Task: estimate the r²SCAN+rVV10 result for the band of the bend of CH bonded to two C and Hf (the 3rd highest in wavenumber of 4 such; 6 modes per cell) at the reacting site after the step O-H* + Hf(MeCp)2Me(OMe) → O-Hf(MeCp)2Me* + MeOH on OH-terminated α-cristobalite SiO2(101) with 4.9 single Si-OH groups per nm² (1.6 nm² cell) (remark: the product may have lower forms).
Answer: share of the assigned vibration in the band 78 %